Simulation summary

crystal	space group	system	functional	remark	result
intermetallic Fe2CoPt2Ni	#99	-	r²SCAN	-	unit cell dimension a 2.678 Å; lattice parameter c 10.82 Å; density ρ 13.26 g/cm3; mean nearest-neighbor separation 2.580 Å; closest atom–atom distance 2.476 Å
MnRh2In	Fm-3m	-	r²SCAN	not the ground state	unit cell dimension a 6.250 Å
MgFeBi2O6	R3	-	r²SCAN	-	unit cell dimension a 5.547 Å; lattice parameter c 13.76 Å
RbMg3CdP3 (rubidium magnesium cadmium phosphide)	#25	-	HSE	-	unit cell dimension a 4.351 Å; lattice parameter b 4.369 Å; lattice parameter c 10.38 Å; density ρ 3.061 g/cm3; mean nearest-neighbor separation 2.718 Å; avg. distance from Rb to its 20 NNs 4.058 Å
intermetallic Ca3Pd2Au	#65	-	r²SCAN	-	unit cell dimension a 4.994 Å; lattice parameter b 14.95 Å; lattice parameter c 3.571 Å
Ba3Fe2O5Br2	#199	N substitutional on O (4-fold site), 1 of 10 replaced	r²SCAN	not the ground state	unit cell dimension a 10.12 Å; avg. dopant–NN distance 1.691 Å; change in cell volume per atom -0.131 %
CdGa2Se2Te2	#5	Bi substitutional on Te, 1 of 10 replaced	HSE	-	unit cell dimension a 8.349 Å; lattice parameter b 11.37 Å; lattice parameter c 5.986 Å; doped-site bond distance d_avg, averaged over the 3 nearest neighbours 2.766 Å; change in cell volume per atom 0.704 %
intermetallic Mo2NiAl9	#1	-	r²SCAN	-	unit cell dimension a 4.868 Å; lattice parameter b 4.868 Å; lattice parameter c 9.057 Å